At the DFT-r2SCAN level, IrLa2Ca (space group R3m) (at p = 4 GPa) (remark: without LO-TO splitting) shows a top zone-centre optical mode of 151 1/cm.

At the rigid-ion Morse (force field) level, ordered Ba0.2Ca0.8O (space group C2/m) shows a bulk modulus K of 97 GPa.

According to DFT-PBEsol, SnSc2PbO6 (space group R3) has a Debye temperature from elastic constants of 426.6 K.

According to DFT-r2SCAN, cesium dichloroiodide (CsICl2) (space group P63/mmc) has a calculated density of 2.568 g/cm3, a mean nearest-neighbour (NN) spacing of 2.808 Å, an a of 5.753 Å, a c lattice constant of 14.92 Å and an avg. NN distance at the Cs site (6 neighbors) of 3.518 Å. Measurements on CsICl2 (R-3m) find a density of 3.86 g/cm³.

According to MACE-MPA-0 (machine-learned potential), HgGa3Ti4 (space group I4/mmm) (remark: without LO-TO splitting) has a top zone-centre optical mode of 283 1/cm.

According to r2SCAN+D3(BJ), NbSe2Cl2 (space group C2/m) has a wavenumber of the lowest-lying optical phonon at the Brillouin zone centre (negative if imaginary) of 72.52 1/cm.

At the DFT-r2SCAN level, IrRbS2 (space group R-3m) shows a heat of formation of -0.84 eV atom⁻¹.

At the MACE-MPA-0+D3(BJ) (machine-learned potential) level, InGa3Te3S (space group P3m1) (at 2 GPa) shows a wavenumber of the lowest-lying optical phonon at the Brillouin zone centre (negative if imaginary) of 26.03 1/cm.